DFT results

Within GGA-PBEsol, a neutral V(Co) center in CoGaPtTi (R3m, No. 160) (supercell of 32 atoms) (remark: doubtful: the average over energy may be far from the value at the Fermi level itself, and can even change the other way) is found to have a density of states within about 0.4 eV of the Fermi level of 0.490 states/eV per atom.